First-principles data

r2SCAN+U run on La4W3MoO14 [C2/m] finished: V/N = 13.7 Å³ per atom
r2SCAN meta-GGA run on Ti3CaO6 [No. 206] finished: V/N = 11.4 Å³ per atom
r2SCAN meta-GGA run on chromium(III) tantalate (CrTaO4) [No. 47] finished: V/N = 10.9 Å³ per atom
r2SCAN+rVV10 run on BiAl2Rh2 [No. 156] finished: V/N = 17.5 Å³ per atom
r2SCAN meta-GGA run on CoPd6PtSi4 [P-62m] finished: V/N = 14.0 Å³ per atom
r2SCAN meta-GGA run on Hf5Fe2Cu [R-3m] finished: V/N = 20.5 Å³ per atom
r2SCAN meta-GGA run on InMg3N3 [No. 137] finished: V/N = 13.3 Å³ per atom
r2SCAN+rVV10 run on Pd14Ag4Hg16Cd15S10 [P-4m2] finished: V/N = 20.5 Å³ per atom
r2SCAN meta-GGA run on NiMnCrNbTi [No. 129] finished: V/N = 13.6 Å³ per atom
r2SCAN meta-GGA run on MgCuOF2 [No. 9] finished: V/N = 10.8 Å³ per atom
r2SCAN+rVV10 run on AlScP [No. 129] finished: V/N = 17.7 Å³ per atom
DFT (PBEsol) run on GaNbRh2 [No. 139] finished: V/N = 14.5 Å³ per atom
r2SCAN meta-GGA run on Ti4O5 [No. 87] finished: V/N = 10.0 Å³ per atom
r2SCAN meta-GGA run on ZnCoMn2 [No. 123] finished: V/N = 13.0 Å³ per atom
r2SCAN+rVV10 run on K4Mo2O5(O2)3 [P1], no spin finished: V/N = 15.5 Å³ per atom
r2SCAN meta-GGA run on WCuO3 [No. 189] finished: V/N = 12.3 Å³ per atom
r2SCAN meta-GGA run on CaGe2Bi2 [No. 11] finished: V/N = 28.6 Å³ per atom
r2SCAN meta-GGA run on Sc2Cd2O5 [No. 31] finished: V/N = 13.0 Å³ per atom
r2SCAN meta-GGA run on Be2Ni [No. 139] finished: V/N = 8.5 Å³ per atom
r2SCAN+U run on K2Co3(P2O7)2·2H2O [No. 14] finished: V/N = 11.6 Å³ per atom
r2SCAN meta-GGA run on Ru2CaO5 [No. 14] finished: V/N = 10.9 Å³ per atom
r2SCAN meta-GGA run on SrSc2TiS6 [P21/c] finished: V/N = 21.7 Å³ per atom
r2SCAN meta-GGA run on CrTi4C3 [No. 57] finished: V/N = 12.2 Å³ per atom
r2SCAN+rVV10 run on ZrCr2Se5 [No. 12] finished: V/N = 21.7 Å³ per atom